First-principles data

calcium monohydride (P4/nmm, tetragonal)
functional: r2SCAN+rVV10
ΔE<sub>f</sub>: -0.5 eV per atom